* α-quartz SiO₂(101̄0) with 7.6 vicinal silanols per nm², etch step (*O)Si(OH)3 + H2O(g) → *OH + Si(OH)4(g) (H2O breaking the last Si-O back bond, with a neighbouring group of the surface as the proton's relay; once the site has reacted with 2 H2O), A_cell = 1.31 nm²: transition-state theory on HSE06-D3(BJ)//r²SCAN+rVV10 with a ωB97M-V cluster correction (remark: r2SCAN+rVV10 missed its lab check on barriers) log10 of the rate of crossing the barrier in s⁻¹ (from the gas at 1 Torr, per free site, 250 °C) -11.6, log10 of the rate of crossing the barrier in s⁻¹ (from the gas at 1 Torr, per free site, 600 °C) -6.4, log10 of the rate constant of crossing the barrier in s⁻¹ (from the adsorbed state, 25 °C) -21.4, log10 of the rate constant of crossing the barrier in s⁻¹ (from the adsorbed state, 250 °C) -6.9, log10 of the rate constant of crossing the barrier in s⁻¹ (from the adsorbed state, 600 °C) 0.8